Simulation summary

N12-SX gives the (100) surface of Cs2MgCl4 (I4/mmm) (5.1 Å film) an ionization potential of 6.63 eV.
DFT (r2SCAN) gives In substituting for Ag in AgCu2 (Fd-3m) (1 in 8) (remark: doubtful) a substitution energy of -0.28 eV.
DFT (r2SCAN) predicts that ordered In0.25Al0.75P (Cm, No. 8) has an energy of formation of -0.63 eV per atom.
DFT (r2SCAN) gives nickel-site cobalt in Fe2PtNiN (P4/mmm, No. 123) (1 out of 6) a substitution energy of 0.03 eV.
DFT (PBEsol) predicts that zinc-site gallium in MgCdZnSe3 (Imm2, No. 44) (1 out of 5) has a substitution energy of 1.09 eV.
DFT (r2SCAN) predicts that Mg2Hg8S2Te7Se (Pm) has a theoretical band gap of 0.00 eV.
DFT (r2SCAN) gives the (11-20) surface of B3P2As (P3m1) (6.5 Å film) a surface energy of 1.83 J/m².
DFT (PBEsol) gives Zr2ZnSi (Amm2) a density of states within about 0.4 eV of the Fermi level of 0.667 states/eV per atom.
SevenNet-l3i5 (machine-learned potential) predicts that tin-site niobium in β-NaFeO2-type MgSnN2 (1 out of 8) has a substitution energy of -2.61 eV.
DFT (PBEsol) gives Ti2V6C4AsP3 (Cm) an energy of formation of -0.85 eV per atom.
hybrid DFT (HSE06) gives Sc7Co2Se2 (010) (Imm2, No. 44) (13.8 Å thick film) a work function of 3.66 eV.
MACE-MPA-0 (machine-learned potential) gives BaSrPtO3 (C2/m, No. 12) a lowest optical phonon at the zone centre (negative if imaginary) of 69.56 cm⁻¹.